{"formula": "NaCl-type yttrium monoselenide", "xc": "DFT (r2SCAN)", "ρ(300 K) for 8 nm × 8 nm wire from r2SCAN [μΩ-cm]": 47.5, "weight resistivity due to phonon scattering (T = 300 K) [μΩ cm g/cm³]": 225.6}
{"formula": "Zn-Al compound ZnAl3", "sg": "Pm-3m, #221", "case": "wavelength: 200, thickness: 10", "xc": "r2SCAN, from the optical spectrum", "free-carrier plasma frequency ω_p [eV]": 11.86}
{"formula": "Rb2CdIn4As", "sg": "P4/nmm", "xc": "DFT (PBEsol)", "density [g/cm3]": 5.65, "N(E_F) [per eV per atom]": 0.30}
{"formula": "Yb-Rh-Cu compound Yb2RhCu3", "sg": "R-3m, #166", "xc": "DFT (PBEsol)", "constant-volume pressure rise per kelvin at 300 K from DFT-PBEsol [MPa/K]": 4.51}
{"formula": "Ga2ICl7", "sg": "C2", "xc": "r2SCAN+D4", "mean atomic volume [Å³/atom]": 34.2}
{"formula": "thorium molybdenum silicide (ThMoSi)", "sg": "P4/nmm, #129", "xc": "r2SCAN+rVV10", "mean atomic volume [Å³/atom]": 21.0}
{"formula": "AlB2 (aluminium diboride)", "sg": "P6/mmm, #191", "xc": "DFT (r2SCAN)", "density [g/cm3]": 3.17, "N(E_F) [per eV per atom]": 0.12, "experiment": "density 3.19 g/cm³ (298 K)"}
{"formula": "Ba-Cu-Al compound BaCu2Al", "sg": "R-3m, #166", "xc": "DFT (r2SCAN)", "heat of formation [eV/atom]": -0.22}
{"formula": "barium actinium hydride (BaAcH3)", "sg": "P3m1, #156", "xc": "DFT (r2SCAN)", "heat of formation [eV/atom]": -0.50}
{"formula": "CaTiGeO5", "sg": "P2_1/c, #14", "xc": "an independent-particle absorption spectrum (r2SCAN, shifted to HSE06's gap)", "refractive-index anisotropy at 589 nm": 0.159, "RI at 589 nm": 2.02, "computed absorption onset relative to the band gap [eV]": 0.12}
{"formula": "KNaPb2O3", "sg": "R32", "xc": "DFT (r2SCAN)", "density [g/cm3]": 6.14, "energy of cohesion [eV/atom]": 3.69}
{"formula": "strontium gold silicide (SrAu2Si2)", "sg": "I4/mmm, #139", "xc": "DFT (r2SCAN)", "heat of formation [eV/atom]": -0.52}
{"formula": "Zn4N2BrCl", "sg": "P2_1, #4", "xc": "TASK", "computed E_g [eV]": 3.36}
{"formula": "sodium thallium selenide (NaTlSe2)", "sg": "I-42d, #122", "xc": "DFT (r2SCAN)", "mean atomic volume [Å³/atom]": 32.0}
{"formula": "thallium lanthanum selenide (TlLaSe2)", "sg": "R-3m, #166", "xc": "hybrid DFT (HSE06)", "computed smallest valence-to-conduction band separation at the same k-point [eV]": 2.68}
{"formula": "Na4GeO4 (sodium orthogermanate)", "sg": "I-4, #82", "xc": "DFT (r2SCAN)", "heat of formation [eV/atom]": -1.74}
{"formula": "Na7SbS6", "sg": "R3, #146", "xc": "DFT (r2SCAN)", "density [g/cm3]": 2.27, "E_hull (compound itself excluded from the hull) [meV atom⁻¹]": 47, "energy of cohesion [eV/atom]": 3.03}
{"formula": "Li3AgBr4", "sg": "Pm-3m", "xc": "r2SCAN+rVV10, averaged at 300 K", "mean hole effective mass m_h* [mₑ]": 0.58}
{"formula": "zinc indium gallium sulfide (Zn3InGaS5)", "sg": "R3m, #160", "xc": "r2SCAN+rVV10", "mean atomic volume [Å³/atom]": 20.0}
{"formula": "PtCuBe2", "sg": "Fm-3m", "xc": "linear response in r2SCAN", "r2SCAN electron-phonon coupling strength": 0.52}
{"formula": "cesium lithium aluminum phosphide (Cs2LiAlP2)", "sg": "Ibam, #72", "xc": "DD-RSH-CAM with spin-orbit coupling", "computed E_g [eV]": 2.58}
{"formula": "Cs2Ge2IBr5", "sg": "Pm", "xc": "r2SCAN+rVV10", "DOS effective mass of electrons m_de [mₑ]": 0.44, "m*_e along the lightest axis [mₑ]": 0.06, "heaviest principal electron mass [mₑ]": 1.38, "vertical energy gap from the conduction band edge to the next band up [eV]": 0.22, "hole density-of-states effective mass [mₑ]": 0.13, "lowest hole effective mass in any crystal direction [mₑ]": 0.07}
{"formula": "calcium iridium antimonide (CaIrSb)", "sg": "F-43m, #216", "xc": "DFT (PBEsol)", "mean atomic volume [Å³/atom]": 22.7}
{"formula": "lead magnesium selenide (PbMgSe2)", "sg": "R-3m, #166", "xc": "rev-vdW-DF2", "computed E_g [eV]": 0.74}